Relaxed structures from a DFT study of interstitial H near the interface of SiO2 on Si0.5Ge0.5(001) strained to Si

They can include metastable forms and reference structures, such as a clean host or a free molecule. Learned potentials proposed many of the starting structures, and made any amorphous part.

A periodic cell (Ge44H7O69Si89, charge -1), relaxed in r2SCAN:
209
Lattice="10.8886 0 0 0 10.8886 0 0.5626 0.159 30.5215" pbc="T T T"
O 2.869 8.153 0.133
O 8.382 2.662 0.248
Si 4.405 4.141 0.634
Si 1.699 7.077 0.591
Si 3.941 9.314 0.627
Si 1.325 1.232 0.706
Si 9.148 9.098 0.747
Si 7.287 1.536 0.764
Si 9.451 3.775 0.841
Si 7.509 7.344 0.76
Si 2.806 5.388 1.871
Ge 5.627 8.223 1.942
Si 8.319 5.49 1.997
Ge 0.147 8.225 1.967
Si 2.817 10.872 2.004
Ge 5.726 2.793 2.051
Si 8.287 10.816 2.116
Ge 0.109 2.622 2.175
Ge 4.211 6.76 3.309
Ge 4.224 1.382 3.364
Si 1.539 4.075 3.394
Ge 9.719 6.785 3.432
Si 1.496 9.549 3.434
Si 7.027 4.155 3.476
Si 6.887 9.548 3.483
Ge 9.624 1.259 3.563
Si 2.883 8.173 4.748
Si 2.894 2.761 4.792
Ge 5.563 5.431 4.836
Si 8.312 8.188 4.797
Si 8.327 2.761 4.861
Ge 0.18 5.389 4.853
Ge 0.152 10.806 4.934
Ge 5.543 10.893 4.872
Ge 1.555 1.381 6.231
Si 4.2 4.08 6.241
Ge 1.576 6.811 6.218
Ge 6.98 6.824 6.228
Si 4.167 9.508 6.223
Ge 6.97 1.392 6.255
Si 9.672 4.063 6.263
Si 9.618 9.481 6.277
Si 2.877 5.419 7.649
Si 8.309 5.408 7.623
Ge 0.157 8.166 7.645
Ge 5.582 8.209 7.645
Si 2.857 10.858 7.63
Ge 0.166 2.741 7.676
Ge 5.59 2.771 7.664
Si 8.298 10.862 7.651
Ge 4.186 1.366 9.033
Ge 9.654 6.768 9.038
Si 1.533 9.524 9.039
Ge 9.644 1.343 9.076
Si 1.555 4.081 9.066
Si 6.992 4.096 9.063
Ge 4.212 6.799 9.073
Si 6.953 9.551 9.062
Si 8.305 8.171 10.402
Si 2.897 2.759 10.472
Si 8.306 2.753 10.475
Ge 5.612 5.408 10.489
Ge 11.041 5.388 10.46
Si 2.867 8.21 10.459
Ge 11.056 10.838 10.468
Ge 5.557 10.894 10.461
Si 9.624 9.486 11.801
Ge 1.583 1.345 11.865
Ge 6.913 1.414 11.887
Si 4.232 4.079 11.912
Si 9.666 4.067 11.881
Ge 1.546 6.787 11.854
Ge 7.002 6.822 11.878
Si 4.179 9.568 11.873
Si 8.252 10.811 13.14
Ge 11.081 2.727 13.248
Ge 10.959 8.117 13.218
Ge 5.618 8.277 13.227
Si 8.335 5.412 13.281
Si 2.932 5.463 13.288
Ge 5.535 2.754 13.426
Si 2.889 10.887 13.352
Ge 9.598 1.272 14.486
Si 1.621 4.058 14.626
Si 1.456 9.445 14.565
Si 7.01 4.149 14.739
Ge 4.263 6.943 14.687
Si 6.959 9.602 14.663
Ge 9.637 6.764 14.758
Ge 4.242 1.278 14.926
Si 10.916 10.732 15.835
Si 8.345 2.647 15.961
Ge 11.121 5.335 16.047
Ge 5.797 5.718 16.112
Si 2.764 8.232 16.065
Si 8.258 8.24 16.057
Si 3.034 2.948 16.194
Ge 5.581 10.642 16.315
O 1.061 0.887 16.565
Si 10.048 3.601 17.222
Si 4.213 4.578 17.325
Si 9.435 9.753 17.345
Si 7.272 1.113 17.365
Si 1.784 6.531 17.357
Si 0.783 2.013 17.698
O 2.272 2.674 17.685
Ge 6.84 7.264 17.734
H 3.358 0.153 17.912
O 3.046 5.609 17.868
Si 3.363 9.558 17.904
O 8.434 10.939 17.904
O 4.971 3.941 18.621
H 9.637 4.034 18.571
O 6.806 2.006 18.677
O 1.029 7.038 18.71
O 10.035 8.96 18.658
H 2.203 9.27 18.823
Si 5.231 8.616 18.9
O 11.219 1.222 19.037
Si 6.309 3.393 19.335
O 7.492 4.513 19.358
O 9.496 6.446 19.441
Si 10.603 7.637 19.41
Si 7.912 6.076 19.611
O 5.932 9.872 19.738
O 4.865 7.513 20.105
Si 10.93 1.239 20.616
O 5.875 3.108 20.859
O 11.028 8.11 20.906
O 9.341 1.196 20.994
O 0.687 2.6 21.178
O 7.675 6.339 21.218
Si 5.637 10.433 21.227
O 0.692 10.768 21.23
O 4.636 0.809 21.293
O 3.279 3.013 21.498
Si 4.732 2.368 21.716
Si 4.603 7.691 21.689
Si 10.917 9.421 21.842
O 1.593 4.981 21.909
O 7.033 10.936 21.854
O 3.068 7.281 22.017
Si 8.598 0.258 22.096
Si 1.799 3.36 22.055
O 4.938 9.234 22.082
O 9.334 9.704 22.094
O 5.537 6.729 22.594
Si 7.033 6.133 22.687
Si 2.347 6.083 22.823
O 7.011 4.571 23.148
O 5.223 2.551 23.255
O 0.757 9.15 23.253
O 8.771 0.941 23.55
O 1.555 2.832 23.564
O 3.482 5.24 23.618
O 7.808 6.965 23.849
O 1.361 6.699 23.942
Si 6.225 3.509 24.092
H 2.02 3.245 24.297
Si 0.699 8.08 24.45
O 7.228 2.559 24.933
O 10.077 7.761 24.859
Si 8.112 1.204 24.99
Si 3.941 5.117 25.149
O 5.362 4.363 25.169
Si 8.622 7.218 25.219
O 7.206 10.803 25.424
O 1.454 8.679 25.732
O 2.774 4.2 25.819
O 4.055 6.57 25.834
O 9.337 1.44 26.022
O 8.738 5.808 26.029
O 7.955 8.354 26.175
O 5.443 8.837 26.206
Si 6.892 9.554 26.416
H 2.886 10.639 26.434
O 0.787 2.675 26.666
Si 4.561 7.663 26.916
Si 2.185 9.456 26.94
Si 10.179 2.229 27.144
Si 2.062 3.558 27.117
O 9.389 3.609 27.496
Si 8.996 5.187 27.502
O 3.27 8.4 27.567
O 3.152 2.616 27.847
O 5.315 4.165 27.921
O 6.931 10.17 27.923
O 5.441 6.846 28.016
O 1.094 9.937 28.041
O 1.651 4.771 28.092
O 5.416 1.46 28.249
O 10.213 6.034 28.193
O 7.632 5.353 28.348
O 10.369 1.18 28.372
Si 4.603 2.829 28.523
Si 6.045 5.458 28.6
Si 6.181 0.233 28.996
Si 0.607 5.531 29.059
Si 11.038 10.756 29.069
O 9.926 9.745 29.688
O 1.425 6.724 29.781
H 7.772 7.276 29.85
O 5.109 10.219 29.816
O 7.268 0.912 29.973
O 4.457 3.129 30.109
O 10.928 4.466 30.122
H 2.459 2.298 30.235
O 5.765 5.393 30.203
O 0.986 0.322 30.37

A periodic cell (Ge44H7O69Si89, net moment 1 μB), relaxed in r2SCAN:
209
Lattice="10.8886 0 0 0 10.8886 0 0.5626 0.159 30.5215" pbc="T T T"
O 2.864 8.148 0.14
O 8.377 2.658 0.255
Si 4.396 4.136 0.635
Si 1.692 7.073 0.592
Si 3.935 9.31 0.63
Si 1.317 1.227 0.708
Si 9.139 9.092 0.748
Si 7.282 1.532 0.766
Si 9.446 3.772 0.843
Si 7.501 7.338 0.761
Si 2.799 5.384 1.873
Ge 5.621 8.218 1.944
Si 8.311 5.485 1.998
Ge 0.138 8.22 1.967
Si 2.81 10.867 2.006
Ge 5.72 2.788 2.052
Si 8.28 10.81 2.119
Ge 0.105 2.621 2.177
Ge 4.205 6.755 3.309
Ge 4.217 1.377 3.362
Si 1.532 4.071 3.397
Ge 9.712 6.781 3.431
Si 1.489 9.543 3.433
Si 7.02 4.15 3.476
Si 6.88 9.542 3.484
Ge 9.62 1.254 3.562
Si 2.876 8.167 4.747
Si 2.888 2.756 4.791
Ge 5.555 5.425 4.834
Si 8.306 8.182 4.796
Si 8.321 2.755 4.858
Ge 0.171 5.385 4.853
Ge 0.145 10.8 4.932
Ge 5.534 10.887 4.871
Ge 1.549 1.375 6.227
Ge 6.963 1.384 6.249
Si 4.193 4.075 6.239
Ge 1.569 6.805 6.216
Ge 6.973 6.816 6.225
Si 4.158 9.503 6.221
Si 9.664 4.058 6.261
Si 9.611 9.475 6.274
Si 2.868 5.412 7.646
Si 8.301 5.402 7.621
Ge 0.15 8.16 7.642
Ge 5.576 8.203 7.638
Si 2.846 10.851 7.628
Si 8.289 10.856 7.646
Ge 0.16 2.735 7.67
Ge 5.585 2.765 7.658
Ge 4.179 1.36 9.024
Ge 9.648 6.76 9.034
Si 1.522 9.518 9.037
Ge 9.635 1.339 9.067
Si 1.545 4.074 9.061
Si 6.984 4.088 9.058
Ge 4.204 6.795 9.065
Si 6.946 9.542 9.056
Si 8.296 8.162 10.397
Ge 5.549 10.887 10.45
Si 2.888 2.749 10.463
Si 8.304 2.749 10.469
Ge 5.603 5.402 10.478
Ge 11.032 5.379 10.458
Si 2.855 8.199 10.453
Ge 11.041 10.833 10.461
Si 9.617 9.473 11.797
Ge 1.564 1.343 11.854
Ge 6.908 1.404 11.873
Si 4.218 4.079 11.897
Si 9.659 4.061 11.882
Ge 1.538 6.775 11.852
Ge 7 6.805 11.87
Si 4.171 9.562 11.857
Si 8.256 10.816 13.132
Ge 10.948 8.102 13.214
Ge 5.591 8.246 13.204
Ge 11.075 2.724 13.251
Si 2.918 5.446 13.286
Si 8.33 5.403 13.287
Si 2.857 10.864 13.326
Ge 5.549 2.77 13.396
Ge 9.603 1.258 14.495
Si 1.602 4.058 14.639
Si 1.438 9.433 14.562
Si 6.977 9.535 14.622
Ge 4.261 6.911 14.68
Si 7.002 4.146 14.751
Ge 9.632 6.756 14.766
Ge 4.164 1.338 14.852
Si 10.922 10.725 15.851
Si 8.364 2.654 15.958
Si 2.757 8.205 16.036
Ge 11.115 5.338 16.069
Ge 5.8 5.716 16.129
Si 8.264 8.23 16.082
Ge 5.72 10.872 16.12
Si 3.017 2.968 16.213
O 1.078 0.871 16.58
Si 10.063 3.59 17.249
Si 4.22 4.58 17.346
Si 7.338 1.156 17.434
Si 1.789 6.528 17.374
Si 9.446 9.746 17.364
H 3.558 0.098 17.702
Si 0.793 1.991 17.718
O 2.28 2.658 17.704
Ge 6.867 7.243 17.76
O 3.053 5.612 17.888
Si 3.394 9.521 17.862
O 8.437 10.929 17.935
O 4.984 3.932 18.63
H 9.631 4.003 18.597
O 6.822 2.011 18.724
O 1.056 7.082 18.717
O 10.034 8.953 18.675
H 2.258 9.393 18.827
Si 5.258 8.597 18.919
O 11.22 1.196 19.048
Si 6.313 3.406 19.375
O 7.505 4.513 19.377
Si 10.618 7.64 19.436
O 9.525 6.433 19.453
Si 7.943 6.068 19.644
O 5.92 9.882 19.726
O 4.842 7.507 20.096
Si 10.938 1.232 20.635
O 5.87 3.122 20.888
O 11.041 8.116 20.925
O 9.347 1.188 21.002
O 0.695 2.602 21.168
O 7.697 6.338 21.24
Si 5.639 10.434 21.23
O 0.705 10.765 21.248
O 4.646 0.814 21.292
O 3.278 3.008 21.513
Si 4.729 2.368 21.743
Si 4.593 7.683 21.691
O 7.044 10.919 21.839
O 1.593 4.981 21.912
Si 10.929 9.422 21.874
O 3.061 7.277 22.016
Si 8.603 0.255 22.112
Si 1.795 3.361 22.066
O 4.937 9.228 22.066
O 9.346 9.704 22.115
O 5.537 6.717 22.571
Si 7.032 6.127 22.706
Si 2.344 6.079 22.834
O 7.006 4.565 23.157
O 5.224 2.541 23.277
O 0.772 9.15 23.277
O 8.756 0.949 23.556
O 1.538 2.828 23.567
O 3.484 5.239 23.622
O 7.784 6.968 23.869
O 1.359 6.694 23.951
Si 6.224 3.506 24.114
H 1.99 3.237 24.313
Si 0.694 8.071 24.471
O 10.065 7.752 24.844
Si 8.107 1.201 25.006
O 7.227 2.56 24.954
O 5.358 4.366 25.18
Si 3.933 5.115 25.16
Si 8.615 7.215 25.234
O 7.201 10.798 25.428
O 2.764 4.196 25.819
O 4.045 6.57 25.841
O 1.435 8.656 25.763
O 9.338 1.43 26.03
O 8.732 5.803 26.036
O 7.96 8.355 26.189
O 5.443 8.828 26.208
Si 6.889 9.55 26.425
H 2.872 10.629 26.427
O 0.782 2.67 26.668
Si 4.558 7.66 26.923
Si 2.18 9.45 26.956
Si 2.057 3.553 27.121
Si 10.177 2.224 27.152
O 9.384 3.602 27.501
Si 8.991 5.18 27.509
O 3.273 8.401 27.579
O 3.148 2.611 27.848
O 5.309 4.16 27.927
O 6.925 10.166 27.93
O 5.44 6.841 28.02
O 1.648 4.766 28.097
O 1.099 9.937 28.062
O 10.209 6.028 28.197
O 5.412 1.457 28.255
O 10.368 1.177 28.382
O 7.628 5.346 28.356
Si 4.597 2.825 28.527
Si 6.041 5.453 28.606
Si 6.174 0.23 29.001
Si 0.603 5.527 29.061
Si 11.031 10.752 29.08
O 9.916 9.737 29.691
O 1.421 6.721 29.784
O 5.104 10.216 29.822
H 7.762 7.269 29.852
O 7.262 0.906 29.98
O 4.446 3.125 30.114
O 10.925 4.465 30.128
H 2.448 2.284 30.226
O 5.759 5.388 30.209
O 0.963 0.314 30.394

A periodic cell (Ge44H7O69Si89, charge -1), relaxed in r2SCAN:
209
Lattice="10.8886 0 0 0 10.8886 0 0.5626 0.159 30.5215" pbc="T T T"
O 2.862 8.137 0.122
O 8.375 2.648 0.241
Si 4.404 4.126 0.623
Si 1.69 7.063 0.578
Si 3.934 9.298 0.617
Si 1.321 1.222 0.702
Si 7.503 7.331 0.747
Si 9.141 9.087 0.734
Si 7.28 1.523 0.758
Si 9.445 3.762 0.829
Si 2.8 5.372 1.856
Ge 5.62 8.207 1.932
Ge 5.721 2.78 2.046
Si 8.313 5.477 1.986
Ge 0.139 8.211 1.955
Si 2.811 10.856 1.996
Si 8.277 10.8 2.109
Ge 0.1 2.61 2.167
Ge 4.204 6.741 3.298
Ge 4.217 1.367 3.355
Si 1.532 4.061 3.386
Ge 9.711 6.771 3.422
Si 1.489 9.532 3.424
Si 7.022 4.141 3.468
Si 6.877 9.531 3.477
Ge 9.616 1.243 3.554
Si 2.875 8.152 4.736
Si 2.885 2.744 4.784
Ge 0.171 5.375 4.845
Ge 5.555 5.413 4.827
Si 8.303 8.171 4.79
Si 8.319 2.743 4.851
Ge 0.143 10.788 4.925
Ge 5.531 10.876 4.867
Ge 1.545 1.363 6.222
Ge 6.961 1.374 6.246
Si 4.192 4.062 6.234
Ge 1.568 6.796 6.211
Ge 6.971 6.804 6.221
Si 4.153 9.486 6.214
Si 9.662 4.045 6.254
Si 9.609 9.463 6.269
Si 2.869 5.402 7.64
Si 8.298 5.385 7.616
Ge 0.147 8.147 7.64
Ge 5.574 8.192 7.635
Si 2.835 10.83 7.621
Si 8.288 10.844 7.643
Ge 0.155 2.722 7.666
Ge 5.58 2.751 7.657
Ge 4.177 1.329 9.011
Ge 9.647 6.741 9.03
Si 1.507 9.509 9.046
Ge 9.631 1.326 9.068
Si 1.546 4.061 9.053
Si 6.981 4.076 9.06
Ge 4.202 6.787 9.063
Si 6.947 9.528 9.054
Si 2.883 2.718 10.439
Si 8.3 8.147 10.393
Si 8.297 2.731 10.474
Ge 5.602 5.397 10.478
Ge 11.033 5.363 10.456
Si 2.853 8.194 10.453
Ge 11.021 10.822 10.482
Ge 5.546 10.866 10.451
Ge 1.533 6.771 11.846
Si 9.589 9.459 11.822
Ge 1.565 1.334 11.858
Ge 6.9 1.384 11.88
Si 4.212 4.042 11.861
Si 9.659 4.044 11.882
Ge 7.003 6.803 11.873
Si 4.168 9.549 11.871
Si 2.912 5.401 13.238
Ge 10.967 8.115 13.224
Ge 5.585 8.222 13.22
Si 8.19 10.768 13.173
Ge 11.066 2.702 13.263
Si 8.341 5.398 13.283
Si 2.864 10.869 13.341
Ge 5.534 2.762 13.384
Ge 9.597 1.202 14.479
Si 1.594 4.068 14.633
Ge 4.258 6.823 14.633
Si 1.495 9.4 14.588
Si 7.011 4.122 14.725
Si 6.887 9.534 14.71
Ge 9.642 6.764 14.756
Ge 4.178 1.349 14.869
Si 8.349 2.611 15.926
Si 10.944 10.697 15.853
Si 2.896 8.2 16.021
Ge 11.137 5.375 16.081
Ge 5.833 5.694 16.113
Si 8.257 8.214 16.083
Si 3.011 2.992 16.211
Ge 5.523 10.781 16.28
O 1.028 0.947 16.517
Si 10.021 3.612 17.206
Si 7.28 1.127 17.395
Si 4.245 4.591 17.352
Si 1.857 6.588 17.365
Si 9.439 9.738 17.361
Si 3.697 9.766 17.536
Si 0.746 2.025 17.689
O 2.213 2.73 17.676
Ge 6.902 7.208 17.786
O 3.075 5.617 17.895
O 8.41 10.915 17.896
H 9.556 4.023 18.541
O 6.852 2.027 18.696
O 5.029 3.995 18.656
O 1.115 7.182 18.693
O 10.003 8.956 18.698
Si 5.215 8.597 18.82
H 4.111 1.149 19.006
O 11.209 1.197 19.017
H 3.892 1.857 19.04
Si 6.333 3.389 19.389
O 9.602 6.402 19.447
Si 10.65 7.65 19.422
O 7.537 4.481 19.481
Si 8.012 6.042 19.645
O 5.899 9.831 19.727
O 4.721 7.517 19.996
Si 10.945 1.198 20.602
O 5.864 3.025 20.882
O 11.065 8.101 20.926
O 9.358 1.134 20.982
O 0.692 2.56 21.167
O 7.798 6.36 21.25
Si 5.658 10.339 21.244
O 0.734 10.742 21.222
O 4.672 0.712 21.443
O 3.284 2.918 21.54
Si 4.572 7.611 21.6
Si 4.743 2.29 21.772
O 7.08 10.813 21.831
O 1.61 4.921 21.893
Si 10.976 9.405 21.872
O 3.046 7.231 21.996
Si 8.623 0.213 22.104
Si 1.801 3.302 22.063
O 4.989 9.109 22.074
O 9.405 9.687 22.169
O 5.514 6.57 22.404
Si 7.033 6.094 22.652
Si 2.34 6.032 22.811
O 7.056 4.534 23.125
O 5.239 2.541 23.3
O 0.838 9.124 23.273
O 8.74 0.957 23.532
O 1.523 2.799 23.574
O 3.48 5.208 23.616
O 1.34 6.639 23.925
O 7.658 6.964 23.878
Si 6.255 3.511 24.101
H 2.009 3.198 24.303
Si 0.67 8.016 24.431
O 10.011 7.72 24.702
Si 8.115 1.203 24.988
O 7.247 2.57 24.966
Si 3.955 5.109 25.142
O 5.401 4.401 25.157
Si 8.578 7.209 25.183
O 7.206 10.804 25.423
O 2.809 4.176 25.826
O 4.046 6.573 25.81
O 1.338 8.546 25.792
O 9.357 1.417 26.006
O 8.735 5.808 26.005
O 7.98 8.362 26.166
O 5.456 8.824 26.199
H 2.788 10.562 26.294
Si 6.902 9.548 26.41
O 0.793 2.67 26.651
Si 4.557 7.657 26.898
Si 2.132 9.403 26.907
Si 10.185 2.221 27.127
Si 2.069 3.546 27.113
O 9.387 3.6 27.466
Si 8.989 5.178 27.474
O 3.265 8.401 27.538
O 3.141 2.594 27.858
O 5.304 4.145 27.909
O 6.936 10.156 27.92
O 5.424 6.828 28.001
O 1.095 9.934 28.036
O 1.648 4.763 28.079
O 5.412 1.44 28.237
O 10.205 6.02 28.175
O 7.621 5.34 28.318
O 10.373 1.179 28.363
Si 4.599 2.808 28.518
Si 6.036 5.441 28.581
Si 6.177 0.217 28.989
Si 0.598 5.519 29.043
Si 11.036 10.752 29.06
O 9.921 9.742 29.678
O 1.413 6.712 29.769
H 7.764 7.26 29.838
O 5.106 10.201 29.807
O 7.259 0.901 29.968
O 4.464 3.107 30.104
O 10.919 4.453 30.106
H 2.458 2.294 30.238
O 5.764 5.375 30.186
O 0.982 0.315 30.363

A periodic cell (Ge44H7O69Si89, charge -1), relaxed in r2SCAN:
209
Lattice="10.8886 0 0 0 10.8886 0 0.5626 0.159 30.5215" pbc="T T T"
O 2.856 8.159 0.13
O 8.366 2.67 0.258
Si 4.392 4.153 0.634
Si 1.679 7.088 0.579
Si 3.932 9.319 0.613
Si 1.312 1.238 0.706
Si 9.137 9.108 0.743
Si 7.271 1.542 0.761
Si 9.431 3.788 0.845
Si 7.5 7.35 0.761
Si 2.788 5.396 1.866
Ge 5.614 8.228 1.938
Si 8.303 5.497 2.007
Ge 0.135 8.233 1.965
Si 2.81 10.876 1.998
Ge 5.716 2.804 2.052
Si 8.272 10.822 2.116
Ge 0.096 2.632 2.172
Ge 4.2 6.762 3.304
Ge 4.216 1.386 3.359
Si 1.528 4.079 3.394
Ge 9.713 6.79 3.432
Si 1.491 9.552 3.431
Si 7.017 4.157 3.482
Si 6.875 9.549 3.483
Ge 9.616 1.263 3.559
Si 2.876 8.173 4.745
Si 2.886 2.762 4.789
Ge 5.55 5.433 4.836
Si 8.305 8.19 4.796
Si 8.321 2.761 4.862
Ge 0.171 5.393 4.855
Ge 0.144 10.807 4.93
Ge 5.531 10.896 4.872
Ge 1.55 1.379 6.228
Si 4.193 4.078 6.241
Ge 1.571 6.812 6.219
Ge 6.975 6.821 6.225
Si 4.158 9.506 6.223
Ge 6.964 1.389 6.253
Si 9.666 4.062 6.264
Si 9.613 9.48 6.276
Si 2.872 5.417 7.649
Si 8.302 5.404 7.624
Ge 0.151 8.164 7.647
Ge 5.582 8.209 7.639
Si 2.842 10.849 7.631
Ge 0.164 2.739 7.673
Ge 5.586 2.768 7.663
Si 8.293 10.861 7.65
Ge 4.185 1.349 9.023
Ge 9.653 6.759 9.039
Ge 9.641 1.341 9.073
Si 1.553 4.075 9.064
Si 6.988 4.091 9.065
Ge 4.213 6.801 9.066
Si 1.516 9.522 9.052
Si 6.956 9.542 9.062
Si 8.307 8.162 10.406
Si 2.895 2.738 10.457
Si 8.312 2.75 10.476
Ge 5.611 5.412 10.484
Ge 11.04 5.377 10.464
Si 2.865 8.204 10.456
Ge 11.032 10.835 10.486
Ge 5.558 10.884 10.458
Ge 1.555 6.776 11.849
Si 9.607 9.471 11.829
Ge 1.574 1.347 11.865
Ge 6.92 1.401 11.879
Si 4.231 4.062 11.882
Si 9.67 4.057 11.893
Ge 7.014 6.809 11.884
Si 4.181 9.559 11.871
Ge 10.982 8.11 13.22
Ge 5.592 8.233 13.225
Si 8.22 10.796 13.174
Ge 11.079 2.716 13.271
Si 2.921 5.411 13.265
Si 8.351 5.407 13.299
Si 2.88 10.879 13.338
Ge 5.573 2.784 13.39
Ge 9.611 1.23 14.499
Si 1.484 9.427 14.577
Si 1.606 4.065 14.657
Ge 4.28 6.831 14.655
Si 6.93 9.534 14.686
Ge 4.195 1.375 14.846
Si 7.029 4.143 14.761
Ge 9.666 6.767 14.762
Si 10.952 10.715 15.863
Si 8.39 2.642 15.964
Si 2.828 8.16 16.005
Ge 11.141 5.363 16.101
Si 8.3 8.23 16.071
Si 3.048 2.994 16.221
Ge 5.843 5.709 16.155
Ge 5.62 10.852 16.215
O 1.089 0.921 16.523
Si 10.083 3.591 17.265
Si 7.332 1.154 17.426
Si 4.254 4.591 17.388
Si 1.835 6.562 17.412
Si 3.992 9.574 17.437
Si 9.466 9.744 17.378
Si 0.826 1.989 17.718
O 2.315 2.651 17.703
Ge 6.973 7.214 17.763
O 3.074 5.614 17.918
O 8.44 10.924 17.909
H 3.05 10.561 18.032
H 9.623 4.002 18.602
O 6.856 2.027 18.711
O 5.011 3.928 18.662
O 1.092 7.162 18.723
O 10.017 8.943 18.696
O 0.396 1.135 19.02
Si 5.377 8.533 18.967
Si 6.34 3.395 19.414
O 7.526 4.504 19.441
O 9.571 6.41 19.496
Si 10.631 7.643 19.467
Si 7.972 6.063 19.693
O 6.002 9.847 19.752
O 5.084 7.33 20.025
Si 11.026 1.195 20.618
H 3.638 8.947 20.722
O 5.905 3.034 20.904
O 9.446 1.202 20.992
O 11.046 8.111 20.952
O 0.788 2.568 21.114
O 7.703 6.382 21.265
Si 5.747 10.379 21.284
O 0.779 10.736 21.258
O 4.683 0.719 21.361
O 3.335 2.949 21.518
Si 4.453 7.869 21.517
O 7.134 0.166 21.764
Si 4.77 2.28 21.77
O 1.611 4.917 21.922
Si 10.98 9.414 21.904
O 2.997 7.233 22.023
Si 8.676 0.296 22.104
Si 1.855 3.312 22.06
O 9.404 9.739 22.141
O 5.359 9.132 22.22
O 5.363 6.696 22.424
Si 6.846 6.193 22.653
Si 2.357 6.033 22.837
O 6.915 4.615 23.119
O 5.246 2.5 23.307
O 0.804 9.109 23.314
O 8.817 0.978 23.561
O 1.575 2.746 23.551
O 3.47 5.165 23.64
O 7.567 6.997 23.891
O 1.347 6.612 23.974
Si 6.221 3.529 24.094
H 2.006 3.175 24.296
Si 0.634 7.974 24.45
O 9.969 7.664 24.666
O 7.279 2.617 24.922
Si 8.121 1.238 24.983
O 5.357 4.336 25.21
Si 3.942 5.101 25.163
Si 8.519 7.218 25.163
O 7.192 10.847 25.409
O 4.062 6.57 25.822
O 1.246 8.513 25.841
O 2.773 4.205 25.861
O 9.328 1.438 26.048
O 8.668 5.831 26.024
O 7.979 8.403 26.154
O 5.447 8.852 26.208
H 2.725 10.54 26.233
Si 6.894 9.583 26.388
O 0.769 2.689 26.682
Si 4.55 7.678 26.891
Si 2.091 9.394 26.894
Si 2.046 3.565 27.139
Si 10.161 2.247 27.156
O 9.366 3.629 27.495
Si 8.958 5.207 27.484
O 3.245 8.414 27.521
O 3.121 2.616 27.887
O 5.281 4.179 27.941
O 6.931 10.195 27.905
O 5.412 6.865 28.02
O 1.629 4.776 28.119
O 1.097 9.964 28.052
O 10.183 6.048 28.178
O 5.402 1.474 28.257
O 10.359 1.206 28.398
O 7.605 5.363 28.359
Si 4.582 2.837 28.535
Si 6.018 5.478 28.599
Si 6.175 0.241 28.982
Si 0.572 5.552 29.051
Si 11.029 10.772 29.07
O 9.917 9.755 29.69
O 1.39 6.748 29.779
O 5.111 10.218 29.809
H 7.765 7.272 29.853
O 7.254 0.915 29.977
O 4.451 3.128 30.128
O 10.893 4.503 30.133
H 2.445 2.306 30.236
O 5.741 5.413 30.208
O 0.967 0.324 30.388
